Computed values

Task: estimate the MS2 result for CoSi (space group R$\bar{3}$m).
Answer: DOS within ~0.4 eV of E$_{F}$ 0.304 states/eV per atom, spin polarization near the Fermi level -35.28 % and largest atomic spin magnetic moment 0.950 μB

Q: What does r²SCAN give for the point defect $\mathrm{Y_{Ga}}$ (q = 0) in Y$_{4}$Ga$_{2}$O (space group I4/mmm) (relative to the pure elements, supercell of 35 atoms)?
A: The defect formation energy is 3.8 eV.

Task: estimate the rev-vdW-DF2 result for a (100)-oriented Sc$_{2}$Co$_{2}$Zn surface (space group Immm) (t$_{film}$ = 9.8 Å).
Answer: DOS within ~0.2 eV of E$_{F}$ 0.754 states/eV per atom

Task: estimate the HSE result for Ag$_{6}$Al (space group R$\bar{3}$).
Answer: calculated band gap 0.0 eV

Task: estimate the rMS-RPBEl result for a sheet of Ta3Te2 (space group I4/mmm) (2 layers).
Answer: DOS within ~0.2 eV of E$_{F}$ 0.469 states/eV per atom

Task: estimate the r2SCAN+D3(BJ)-ATM+SOC result for famatinite Cu$_{3}$SbS$_{4}$.
Answer: DOS within ~0.4 eV of E$_{F}$ 0.224 states/eV per atom

Task: estimate the GGA-PBEsol result for TeSe (space group P2$_{1}$2$_{1}$2$_{1}$).
Answer: formation energy 0.1 eV per atom

Task: estimate the HSE result for monoclinic Al3CeIn5Pd2 (space group Cm, monoclinic).
Answer: calculated band gap 0.0 eV

Q: What does optPBE-vdW give for the point defect $\mathrm{Bi_{Sn}}$ (site 4 of 5) in Sn$_{7}$Ge$_{2}$Si$_{7}$ (space group P2) (substitution level 1/14) (remark: doubtful: it includes the strain energy of another functional's geometry)?
A: The ΔE$_{sub}$ is 1.0 eV.

Task: estimate the MS1 result for the point defect $\mathrm{V_{Au}}$ (q = 0) in Ni$_{2}$AuGa (space group P4/mmm) (relative to the pure elements, supercell of 32 atoms) (remark: doubtful: it includes the strain energy of another functional's geometry).
Answer: defect formation energy 2.0 eV

Task: estimate the r²SCAN result for Mo$_{3}$Si$_{4}$C$_{7}$ (space group R3m).
Answer: a 3.104 angstrom and cell length c 57.21 angstrom

Task: estimate the r2SCAN+rVV10 result for a sheet of Mo$_{2}$SeTe$_{3}$ (space group C2/m) (1 monolayer).
Answer: energy of cleavage 0.4 J/m²

Q: What does GGA-PBEsol give for a (100) film of FePd$_{2}$Cu (t$_{film}$ ≈ 8 Å, surface ∥ parent {110}_tet)?
A: The work function is 4.8 eV.

Task: estimate the r²SCAN result for Co$_{3}$PtPd (space group R3m).
Answer: bulk modulus B$_{0}$ 217 GPa

Task: estimate the SOGGA result for a neutral Na-on-Zn antisite in NaZnSeH (space group R-3m) (32-atom cell, from the pure elements).
Answer: defect formation energy 1.4 eV

Q: What does HSE give for the (100) surface of CsK2Au2 (space group Cmc21) (5.1 Å film)?
A: The DOS within ~0.2 eV of E$_{F}$ is 0.565 states/eV per atom.

Task: estimate the r2SCAN+SOC result for a vanadium dopant on a W site (next to 4 Ti and 10 W) in Ti$_{2}$W$_{7}$ (space group P$\bar{3}$m1) (substitution level 1/28).
Answer: DOS within ~0.4 eV of E$_{F}$ 0.727 states/eV per atom

Q: What does GGA-PBEsol give for FeSeO$_{4}$ (space group Pmn2$_{1}$) (remark: not the ground state)?
A: The Debye temperature from elastic constants is 403.8 K.

Task: estimate the HSE result for the point defect $\mathrm{Sb_{Ta}}$ (site 2 of 2) in TiTa$_{2}$WN$_{4}$ (space group P3m1) (dopant: Sb, 12.5%).
Answer: DOS within ~0.4 eV of E$_{F}$ 0.148 states/eV per atom

Task: estimate the LDA result for the point defect $\mathrm{S_{N}}$ (site 1 of 2) in Zr$_{4}$AlN$_{3}$ (space group P6$_{3}$/mmc) (substitution level 1/18).
Answer: DOS within ~0.4 eV of E$_{F}$ 0.293 states/eV per atom

Task: estimate the r2SCAN+rVV10 result for a (100)-oriented TaB$_{2}$ surface (space group I4$_{1}$/amd) (t$_{film}$ = 6.4 Å).
Answer: work function 5.3 eV
Experimentally, TaB2 (P6/mmm) has a work function of 4.09 eV (298 K).

Q: What does r2SCAN+rVV10+SOC give for the point defect $\mathrm{V_{As}}$ (q = 0) (site 1 of 2) in Ga$_{4}$N$_{3}$As (space group Pm) (relative to the pure elements, supercell of 32 atoms) (remark: doubtful: it includes the strain energy of another functional's geometry)?
A: The defect formation energy is 0.2 eV.

Task: estimate the sX-LDA result for P substituting for As (next to 4 In) in In7GaAs8 (space group I-4m2) (1 in 16).
Answer: calculated energy of the lowest unoccupied state relative to the highest occupied state 0.121 eV

Q: What does r2SCAN+D3(BJ) give for MgAl$_{2}$SnAs$_{4}$ (space group I$\bar{4}$2m) (remark: doubtful: it includes the strain energy of another functional's geometry)?
A: The formation energy is -0.5 eV per atom.

Q: What does GGA-PBEsol give for a neutral Fe-on-Ni antisite (next to 2 Fe, 2 Mn, 6 Ni and 2 Pd) in MnFePd3Ni3 (space group P4mm) (32-atom cell, from the pure elements)?
A: The defect formation energy is 0.3 eV.

Task: estimate the r²SCAN result for Ta2MoWSi2C6 (space group Cm).
Answer: average nearest-neighbor distance around Mo (CN = 4) 2.062 angstrom and average nearest-neighbor distance around W (CN = 4) 2.058 angstrom

Task: estimate the r²SCAN result for a (010)-oriented Ti$_{2}$Nb$_{2}$CN$_{3}$ surface (space group C2/m) (t$_{film}$ = 6.1 Å).
Answer: DOS within ~0.2 eV of E$_{F}$ 0.445 states/eV per atom

Task: estimate the GGA-PBEsol result for MgSn$_{2}$O$_{3}$ (space group C2/m).
Answer: cell volume per atom 17 Å3/atom

Q: What does GGA-PBEsol give for La$_{2}$Co$_{4}$SiGeN$_{2}$ (space group Amm2)?
A: The cell volume per atom is 14 Å3/atom.

Task: estimate the HSE result for the (0001) surface of Mg2PdAl (space group P63/mmc) (17.2 Å film) (remark: doubtful: it includes the strain energy of another functional's geometry).
Answer: γ$_{surf}$ 0.8 J/m²

Task: estimate the r²SCAN result for Mg$_{14}$AgIn (space group P4/mmm).
Answer: DOS within ~0.4 eV of E$_{F}$ 0.393 states/eV per atom

Task: estimate the MS-PBEl result for Zr5Ta3C4 (space group Cm) (remark: doubtful: the cell and its end members may not have kept one structure).
Answer: Ta$_{2}$C–Zr$_{2}$C mixing energy (P$\bar{3}$m1 endmembers as reference) 44.12 meV atom⁻¹